DFT results

Ca5Mg3Si4 [P-43m] | PET-OMAD-S (machine-learned potential) | transverse speed of sound in a polycrystal 3.546 km/s | elastic Debye temperature 394.4 K